First-principles data

tetragonal Sr2Ga3Al4Si (space group P-4m2) by MACE-MPA-0 (machine-learned potential) => formation energy -0.3 eV/atom